DFT results

dissociation of SiHN(C(CH$_{3}$)(NCH$_{3}$))(CH$_{3}$)* into Me-amd* and SiH* on Ni/Si-terminated NiSi(111), Me-amd: N,N'-dimethylacetamidinate by RPBE//rev-vdW-DF2 (remark: the surface itself rearranges; the saddle has no imaginary mode on a rigid slab; the top lies below the separated reactants or products) => activation barrier from the adsorbed reactant -0.04 eV
CH$_{2}$OH* → HCHO* + H* on Al/Ni-terminated NiAl(110) by r²SCAN+rVV10//rev-vdW-DF2 (remark: the same calculation in rev-vdW-DF2 missed its lab check) => activation barrier from the adsorbed reactant 0.53 eV
perovskite LaLuO3, stress-free, space group Pnma, pseudocubic axes a ≤ b ≤ c, single domain at 0 K and fixed strain by r²SCAN+rVV10 with its own Born charges and ε∞ => static permittivity along a 32.5, static permittivity along b 26.5, static permittivity along c 26.5
otherwise H-covered 3C-SiC(001)-2×1, band of the Si-C stretch of CH bonded to C and Si (mixed with the motion of the slab's own bonds; 2 modes per cell) at the reacting site after the step C2H2(g) → C2H2* (at the two atoms of one dimer (bare Si and bare Si)), A$_{cell}$ = 1.5 nm² by GGA-PBEsol (remark: the product may have lower forms) => mean length of the stretching bonds 1.904 Å
clean W(110) surface, reaction Hf(NMe2)4 → C8H23HfN4* + H* (by C-H scission; Hf(NMe2)4 = tetrakis(dimethylamido)hafnium) at a full inhibitor layer of methanethiol (bound by MeSH → CH3S* + ½ H2; 8.1 per nm²), surface cell area 1.48 nm², p = 10 Pa by transition-state theory on rev-vdW-DF2//r²SCAN+rVV10 (remark: not checked against measurements; a product has no bond to the surface, and might desorb; with estimated vibrations) => log10 of the reverse rate constant in s⁻¹ (250 °C) -2.9
the reaction BH2N(C(CH3)(NCH3))(CH3)* → Me-amd* + BH2* on Ru(0001), Me-amd: N,N'-dimethylacetamidinate by RPBE//rev-vdW-DF2 (remark: not checked against measurements) => reaction energy (each species adsorbed separately) 0.40 eV
hafnon (hafnium(IV) silicate), point defect C$_\text{O}$ by DD-RSH-CAM => emission width at 300 K (hole capture at charge -1) 0.73 eV
oxygen vacancy in TiN(001)/a-Ta$_{2}$O$_{5}$/TiN(001) stack with 5.2 extra O atoms per nm², in the a-Ta$_{2}$O$_{5}$ dielectric, 8.4 Å from the terminating plane of the electrode at interface 2, first shell of 3 Ta, density per area 8.6×10¹³ cm⁻² by HSE06 (remark: one site in one model; includes a wider rearrangement of the stack; a lone defect's would differ; not checked against measurements) => formation energy at the electrode's Fermi level (against O2 molecules) 2.63 eV, scavenging energy to move this site's O into the electrode (negative if favourable) (on an inner site of the electrode's N, which is pushed towards the interface or into it) 2.86 eV, scavenging energy to move this site's O into the electrode (negative if favourable) (in a vacancy of N that the electrode already has) -1.64 eV, energy to move this site's O to the nearer interface (negative if favourable) -0.11 eV
Mg/Hf co-substituted wurtzite AlN with cation-site fractions of 12.5% Mg and 12.5% Hf, zero stress, single Al$_{36}$Mg$_{6}$Hf$_{6}$N$_{48}$ SQS, lowest-energy unconstrained switching path found, 48 f.u. reversed by HSE06 on r²SCAN+rVV10 geometries (remark: not checked against measurements) => switching barrier 62.6 meV per formula unit
hydroxylated monoclinic HfO$_{2}$($\bar{1}$11) with terminal and bridging OH densities of 2.3 and 2.3 nm⁻² respectively, band of the symmetric C-H stretch of CH2 bonded to C and Zn (one mode per cell) at the reacting site after the step O-H* + ZnEt2 → O-ZnEt* + C2H6, A$_{cell}$ = 1.3 nm² by rev-vdW-DF2 (remark: not checked against measurements; the product may have lower forms) => infrared intensity (per cell, field normal to the surface) 6.4 km/mol
perovskite CaTiO3 with 2 Zr for Ti in 8 formula units, one quasi-random cell, stress-free, space group P21, pseudocubic axes a ≤ b ≤ c by LDA (remark: the same calculation in r2SCAN+rVV10 missed its lab check; functionals give different space groups) => soft-mode frequency along a 70 cm-1, soft-mode frequency along b 130 cm-1, soft-mode frequency along c 98 cm-1, soft-mode share of the ionic permittivity along a 0.80, soft-mode share of the ionic permittivity along b 0.29, soft-mode share of the ionic permittivity along c 0.45
amorphous In-Zn mixed oxide with a molar In-to-Zn ratio of 1:2, O atom (bonded to 1 In and 3 Zn at 1.94 to 2.22 Å), quenched sample no. 2, free of defects by r²SCAN with semicore states (remark: such values missed their lab check; a learned potential made the glass) => quadrupole coupling C_Q of ¹⁷O 1.80 MHz
Pd/1T-ZrS$_{2}$ monolayer with one upper-face S monovacancy (one Pd atom, no substrate), as adsorbed, bottom-side approach by r²SCAN+rVV10 => Bader charge of Pd -0.15 e, Hirshfeld moment of Pd 0.00 μB, net spin moment 0 μB, shortest Pd-S distance 2.32 Å, shortest Pd-Zr distance 2.81 Å
CH$_{2}$CHCH* → CHCHCH* + H* on Al/Rh-terminated RhAl(110) by RPBE//rev-vdW-DF2 (remark: not checked against measurements) => reaction energy (each species adsorbed separately) 0.14 eV
initially bare Pt(111), after adsorbing 3.7 Br per nm², 0.80 nm² cell by r²SCAN+rVV10 (remark: from a provisional projection; r2SCAN+rVV10's magnetism here may be an artefact) => mean Br-Pt ICOHP (added Br bonded to 3 Pt, in an fcc hollow) -1.51 eV, mean Br-Pt bond order ICOBI (added Br bonded to 3 Pt, in an fcc hollow) 0.24
polar o-Hf$_{0.5}$Zr$_{0.5}$O$_{2}$ with 6.25% of the cations replaced by Si, on a (001) polar-phase template at 0% epitaxial strain, in its own energetically favored orientation, one Hf$_{15}$Zr$_{15}$Si$_{2}$O$_{64}$ quasirandom configuration by HSE06 on r²SCAN+rVV10 geometries (remark: not checked against measurements; the monoclinic phase is strongly distorted) => energy relative to the monoclinic film 42.9 meV per formula unit
YMgZn (P$\bar{6}$2m, #189), at the r2SCAN equilibrium geometry by LAK => product ρλ of resistivity and mean free path (constant mean free path, along a) 25.5 ×10⁻¹⁶ Ω m², product ρλ of resistivity and mean free path (constant mean free path, along c) 9.42 ×10⁻¹⁶ Ω m², product ρλ of resistivity and mean free path (constant mean free path, from the conductivity's mean over directions) 16.2 ×10⁻¹⁶ Ω m²
gaseous InMe2(hfac), name: (hexafluoroacetylacetonato)dimethylindium by ωB97X-D3(BJ) => In-C distance (center to ligand) 2.117 Å, In-O distance (center to ligand) 2.209 Å, C-In-C angle 146 degrees, smallest C-In-O angle 102 degrees, largest C-In-O angle 103 degrees, O-In-O angle 83 degrees
an isolated pair of neutral Pt and Au atoms, lowest electronic state found, head-on collision, by centre-of-mass energy by scalar-relativistic r²SCAN (remark: not checked against measurements; lacks spin-orbit coupling, which matters here) => distance of closest approach (at 1 eV) 1.960 Å, distance of closest approach (at 3 eV) 1.885 Å, distance of closest approach (at 10 eV) 1.730 Å, distance of closest approach (at 30 eV) 1.530 Å, distance of closest approach (at 100 eV) 1.273 Å
dissociation of adsorbed HCOOH into adsorbed CHOH and O on O-precovered Mo(110) (10.7 O atoms per nm²), lateral cell area: 1.12 nm² by optB88-vdW//rev-vdW-DF2 (remark: the same calculation in rev-vdW-DF2 missed its lab check on clean surfaces' barriers; the layer has a lower arrangement that the search missed; the barrier may be far too high, as the path may not begin at the reactant's lowest pose; counts from the reactant's rearranged layer; the top may be too high, as its layer is in a higher form than the reactant's) => reverse activation barrier from the separately adsorbed products 2.06 eV, energy of the transition state less that on the clean surface, both relative to the gas 1.34 eV
neutral Kr atom interacting with a neutral Xe atom in vacuum, state: lowest found, energy reference: free atoms by scalar-relativistic CCSD(T) (remark: the same calculation in r2SCAN missed its lab check on noble gases' repulsion below 80 eV) => interaction energy (3 Å apart) 0.599 eV, interaction energy (3.25 Å apart) 0.245 eV, interaction energy (3.5 Å apart) 0.087 eV, interaction energy (3.75 Å apart) 0.020 eV
reaction Rh(cyclo[CCH2CH2CHCHCH2CH2CH])(acac)* → Rh(acac)* + cyclo[CCH2CH2CHCHCH2CH2CH]* on Rh(211), acac: acetylacetonate by optB88-vdW//rev-vdW-DF2 (remark: the same calculation in rev-vdW-DF2 missed its lab check; the barrier may be far too high, as the path may not begin at the reactant's lowest pose; DFT didn't follow the whole path) => activation barrier from the adsorbed reactant 0.62 eV
amorphous Ga-Zn oxide (Ga:Zn = 2:1), Zn atom (bonded to 4 O; 3.98 Å from the defect) at an O vacancy holding one H (charge -1; as H on metal; the missing O was bonded to 2 Ga and 1 Zn; nearest metals Ga at 1.4 Å, Zn at 1.5 Å, Ga at 2.1 Å, Zn at 3.1 Å and Ga at 3.3 Å) by r²SCAN (remark: not checked against measurements; a learned potential made the glass; metals trap two of the electrons, and in HSE06 such forms are almost never as stable as charge +1; without the cell's charged background, about 0.2 eV higher per unit of positive charge; with the core hole its sign may differ) => initial-state Zn 1s binding-energy shift (relative to its element's mean in the defect-free film) -0.23 eV, initial-state Zn 1s binding-energy shift (relative to the same atom without the defect) 0.06 eV
amorphous In-Zn mixed oxide with a molar In-to-Zn ratio of 1:1, O atom (bonded to 1 In and 3 Zn; 3.14 Å from the defect) at interstitial H (charge +1; as a hydroxyl; nearest metals Zn at 2.3 Å, Zn at 2.5 Å, In at 2.6 Å, Zn at 2.9 Å and In at 2.9 Å) by r²SCAN (remark: such values missed their lab check; a learned potential made the glass) => quadrupole coupling C_Q of ¹⁷O -1.95 MHz, field-gradient asymmetry η 0.82